{"compound": "TiN/Al0.67Sc0.33N/TiN stack in short circuit ((0001)-oriented wurtzite film, Ti-terminated (111) electrodes)", "system": "8 cation planes thick, ordered alloy with zigzag chains of the rarer cation, rock-salt TiN strained to fit the film, single domain, with 1/3 F added for each outermost cation at its top interface, polarized away from the top interface", "method": "LDA on r²SCAN+rVV10 geometries", "remark": "not checked against measurements; the electrode is strained by up to 5.6%; an interface reacted; a band edge is near the Fermi level in r2SCAN+rVV10, so carriers may spill into the film", "E_z in the film (+z along the out-of-plane polarization) [MV/cm]": 8.0}